Simulation summary

Compound & Space group & Case & Functional & Remark & Result \\
\hline
Zr2O3Te & Pmm2 & - & HSE06@PBE & - & computed energy band gap 1.1 eV \\
double perovskite strontium copper tellurate & - & - & DFT-PBEsol & - & formation enthalpy -1.9 eV per atom \\
AgLaO2 & R-3m & - & DFT (LDA) & - & electron effective mass 0.38 mₑ \\
SnSiO4 & P2 & on the lattice of TiSiO4 & AM05 & doubtful & m_h* (harmonic average over directions) 5.438 mₑ \\
SnPbS4 & P3m1 & - & GW (G0W0@PBE) & - & computed energy band gap 0.9 eV \\
VNb2TaC4 & R3m & +1% uniaxial strain along [0001] & MACE-MPA-0 (machine-learned potential) & - & cell volume per atom 11 Å^3/atom \\
GeSi3O8 & P2/m & - & CHGNet 0.3.0 (machine-learned potential) & - & cell volume per atom 8 Å^3/atom \\
HfWZr2Si4 & Pm & - & PET-OMat-S (machine-learned potential) & - & polycrystalline shear modulus in the Voigt-Reuss-Hill approximation 97.66 GPa; E_VRH 242.9 GPa; Poisson's ratio (Voigt–Reuss–Hill average) 0.243; longitudinal wave speed c_L in a polycrystal 5.918 km s⁻¹; polycrystalline shear wave velocity 3.446 km s⁻¹; Debye temperature from elastic wave velocities 446.3 K \\
Ge5SiP6 & - & sheet, +4.8% biaxial strain in its plane & DFT-PBE & - & m_h* (harmonic average over directions) 1.163 mₑ \\
ordered Sn1.5Ge0.5SiN4 & Imm2 & +3.38% shear strain between [001] and [010] & mBJ & - & electron effective mass 0.22 mₑ \\
indium trifluoride & Pm-3m & -3.6% biaxial strain in the (001) plane & DFT (LDA) & - & E_strain 43.43 meV/atom; mean in-plane stress σ_∥ (positive = tensile) -12.35 GPa \\
bismuth diselenide & C2/m & - & DFT-PBE & - & computed lowest direct band-gap energy E_dir 0.705 eV \\
AlB2P2Sb & P3m1 & at 5 GPa & DFT-PBE & - & unit cell dimension a 3.560 angstrom; unit-cell edge length c 8.896 angstrom; mass per unit volume 3.952 g cm⁻³; ⟨d_NN⟩ 2.104 angstrom; min. P–1NN distance 1.943 angstrom; longest P–X distance (X = first-shell neighbor) 2.351 angstrom \\
BiSbTe3 & R3m & - & r2SCAN+rVV10 & - & cell volume per atom 34 Å^3/atom \\
AlN & - & sheet & DFT-PBEsol & - & ⟨d_NN⟩ 1.798 angstrom; distance between the outermost atomic planes 0.000 angstrom; unit cell dimension a 3.115 angstrom; Al-site bond length averaged over the 3 nearest neighbours 1.798 angstrom \\
YHg & Pm-3m & on the lattice of YZn & LAK & - & average DOS within approximately ±0.2 eV of the Fermi level 0.704 states/eV per atom; average Fermi velocity 5.148 10⁵ m/s \\